{"formula": "Sr2AgZn", "sg": "Fm-3m, No. 225", "xc": "r2SCAN", "σ_abs/V for a small spherical nanoparticle in water at λ = 400–700 nm [μm²/μm³]": 35, "σ_abs/V for a small spherical nanoparticle in water at λ = 700–1350 nm [μm²/μm³]": 8.7}